Computed values

According to DFT-r2SCAN, the 121Sb Mössbauer parameters of La2Rh4GaSb3 (space group P-4m2) has an average isomer shift relative to InSb of 2.11 mm/s.

According to r²SCAN+rVV10, the 121Sb Mössbauer parameters of PdAgSb6 (space group C2/m) has an average isomer shift relative to InSb of -1.88 mm/s.

According to DFT-r2SCAN, the 121Sb Mössbauer spectrum of HfZr2Pd4Sb4 (space group Pm) has an average isomer shift relative to InSb of 1.79 mm/s.

According to r²SCAN+rVV10, the 121Sb Mössbauer parameters of MnSb4S7 (space group C2/m) has an average isomer shift relative to InSb of -7.01 mm/s.

According to DFT-r2SCAN, the 121Sb Mössbauer spectrum of LaNiPdSb2 (space group P4/nmm) has an average isomer shift relative to InSb of 0.77 mm/s.

According to DFT-r2SCAN, the 121Sb Mössbauer spectrum of Zr5MnSb3 (space group P-62m) has an average isomer shift relative to InSb of 1.94 mm/s.

According to DFT-r2SCAN, the 121Sb Mössbauer parameters of UNiSb2 (space group P4/nmm) has an average isomer shift relative to InSb of 0.41 mm/s.

According to DFT-r2SCAN, the 121Sb Mössbauer parameters of La2Rh3ZnSb4 (space group P-4m2) has an average isomer shift relative to InSb of 1.56 mm/s.

At the r²SCAN+rVV10 level, the 121Sb Mössbauer parameters of Pb2Sb2S5 (space group Pnma) shows an average isomer shift relative to InSb of -5.46 mm/s.

According to DFT-r2SCAN, the 121Sb Mössbauer parameters of Ba2IrPd3Sb4 (space group P-4m2) has an average isomer shift relative to InSb of 0.33 mm/s.

At the DFT-r2SCAN level, the 121Sb Mössbauer spectrum of Pd3AgSb8 (space group R-3) shows an average isomer shift relative to InSb of -1.42 mm/s.

According to r²SCAN+rVV10, the 121Sb Mössbauer spectrum of Rb2Ba6Sb5HO (space group I4/mcm) has an average isomer shift relative to InSb of 0.71 mm/s.

According to r²SCAN+rVV10, the 121Sb Mössbauer parameters of Ba3InSb3 (space group Pnma) has an average isomer shift relative to InSb of 0.63 mm/s.

At the DFT-r2SCAN level, the 121Sb Mössbauer parameters of Mg5Sb4 (space group Cmce) shows an average isomer shift relative to InSb of 0.19 mm/s.

According to DFT-r2SCAN, the 121Sb Mössbauer spectrum of Ni12AlSb3 (space group P4/mmm) has an average isomer shift relative to InSb of 2.97 mm/s.

According to r²SCAN+rVV10, the 121Sb Mössbauer spectrum of Sr3Rh2Sb4 (space group C2/m) has an average isomer shift relative to InSb of 0.18 mm/s.